DFT results

DD-PBE0 on HSE06 geometries gives Ir on Ti's site in rutile TiO2 (P42/mnm) (charge +3, spin 1, about D2h symmetry, nucleus: Ti with 6 O at 1.91 to 2.09 Å, 3.65 Å from the atom with the most spin, mean of 4 alike) (remark: not checked against measurements; the ground state is unsure) an e²qQ/h of ⁴⁷Ti of -22.3 MHz.